DFT-PBE predicts that Pb4SSe3 (Pmm2, #25) (remark: doubtful) has a directionally averaged hole effective mass (harmonic mean) of 0.122 m0.